Simulation summary

[r²SCAN+rVV10] amorphous SiO2 with 4.1 OH/nm², reaction O-[C3H9Si]* + Ru(acac)3 → O-Ru(acac)2* + [C3H9Si]acac (Ru(acac)3 = tris(acetylacetonato)ruthenium) at a full inhibitor layer of (dimethylamino)trimethylsilane (bound by SiMe3(NMe2) + H* → SiC3H9* + C2H7N; 2.8 per nm²), less one molecule per cell,, 1.45 nm² of surface per supercell (remark: one patch of a glass that a learned potential made; the slab has a lower form): transition-state Si-O distance of the reacting pairs, shorter of the two = 1.91 angstrom, longer of the two reacting Si-O distances at the TS = 2.05 angstrom, shortest reacting Ru–O bond distance in the transition-state structure, of 3 = 2.08 angstrom, reacting Ru-O distance at the transition state, longest of 3 = 2.70 angstrom